At the optB88-vdW//rev-vdW-DF2 level, the MoO2I2/SiH4 process for Mo, MoO2I2(g) + 2 SiH4(g) → Mo(s) + 2 SiO(g) + 3 H2(g) + 2 HI(g) (remark: this method missed its lab check, putting depositions too far uphill) shows an electronic energy change of the reaction, ΔE of 3.36 eV, a Gibbs free energy of reaction at 200 °C and 1 bar partial pressure of each gas of 0.72 eV, a Gibbs free energy of reaction at 300 °C and 1 bar partial pressure of each gas of 0.22 eV and a Gibbs free energy of reaction at 400 °C and 1 bar partial pressure of each gas of -0.29 eV. At the RPBE//rev-vdW-DF2 level, the reaction Ru(cymene)(chd)(g) + 43 O3(g) → Ru(s) + 16 CO2(g) + 43 O2(g) + 11 H2O(g) (chd: 1,3-cyclohexadiene, cymene: p-cymene) (remark: this method missed its lab check, putting depositions too far uphill) shows an electronic energy change of the reaction, ΔE of -151.20 eV, a Gibbs free energy of reaction at 200 °C and 1 bar partial pressure of each gas of -168.66 eV, a Gibbs free energy of reaction at 300 °C and 1 bar partial pressure of each gas of -172.45 eV and a Gibbs free energy of reaction at 400 °C and 1 bar partial pressure of each gas of -176.14 eV. At the optB88-vdW//rev-vdW-DF2 level, the reaction Rh(EtCp)(cod)(g) + 15 O2(g) → Rh(s) + 15 CO2(g) + 21/2 H2(g) (cod: 1,5-cyclooctadiene) (remark: this method missed its lab check, putting depositions too far uphill) shows an electronic energy change of the reaction, ΔE of -58.46 eV, a Gibbs free energy of reaction at 200 °C and 1 bar partial pressure of each gas of -65.35 eV, a Gibbs free energy of reaction at 300 °C and 1 bar partial pressure of each gas of -66.46 eV and a Gibbs free energy of reaction at 400 °C and 1 bar partial pressure of each gas of -67.61 eV. According to RPBE//rev-vdW-DF2, the reaction Ir(CH2CHCHCH2)Cp(g) + 47/2 N2O(g) → Ir(s) + 9 CO2(g) + 47/2 N2(g) + 11/2 H2O(g) (remark: this method missed its lab check, putting depositions too far uphill) has an electronic energy change of the reaction, ΔE of -58.80 eV, a Gibbs free energy of reaction at 200 °C and 1 bar partial pressure of each gas of -69.46 eV, a Gibbs free energy of reaction at 300 °C and 1 bar partial pressure of each gas of -71.48 eV and a Gibbs free energy of reaction at 400 °C and 1 bar partial pressure of each gas of -73.54 eV.